DFT results

With PET-OMat-S (machine-learned potential), we obtain for WTiSiC3 (P3m1) a lowest zone-center optical phonon frequency (negative if imaginary) of 76.33 cm-1. Calculations on Ba2SrFeO6 (I4/m) with PBEsol yield a lowest zone-center optical phonon frequency (negative if imaginary) of 20.39 cm-1. Calculations on Zr5Mo (P4/mmm) with PBEsol yield a lowest zone-center optical phonon frequency (negative if imaginary) of 43.25 cm-1. Calculations on Pt3Ni4 (R3m) with MEAM (force field) yield a lowest zone-center optical phonon frequency (negative if imaginary) of 43.76 cm-1. With PET-OMat-S (machine-learned potential), we obtain for Ca6Zn5Sn (Immm) a lowest zone-center optical phonon frequency (negative if imaginary) of 44.66 cm-1. Calculations on In5PAs2Sb2 (Imm2) with PET-OMat-S (machine-learned potential) yield a lowest zone-center optical phonon frequency (negative if imaginary) of 38.21 cm-1. Calculations on Pt2CuZn (R-3m) with MACE-MPA-0 (machine-learned potential) yield a lowest zone-center optical phonon frequency (negative if imaginary) of 51.38 cm-1. With PET-OMat-S (machine-learned potential), we obtain for TiAg2Cu3Al4 (Cm) a lowest zone-center optical phonon frequency (negative if imaginary) of 68.71 cm-1.